Simulation summary

SrO2 (No. 71), (001) face, thickness t = 9.7 Å; HSE06; ionization potential (IP) 4.37 eV
ordered ZnS0.25Se0.25Te0.5 (No. 25), neutral selenium antisite on the sulfur site, 32-atom supercell, referenced to the pure elements; HSE06; defect formation enthalpy ΔHf 0.05 eV
WRu5 (No. 189), (10-10) face, thickness t = 8.2 Å; PBEsol; work function Φ 4.53 eV
Y2Pt2Bi (No. 127), (100) face, thickness t = 11.8 Å; AM05 (remark: doubtful: it includes the strain energy of another functional's geometry); surface formation energy 1.38 J m-2